r2SCAN+SOC predicts that As_Sn (8-fold site) in BaPtSn3 (I4mm) (sublattice concentration 1/15) has a N(E) within ~0.4 eV of E_F of 0.323 states/eV per atom.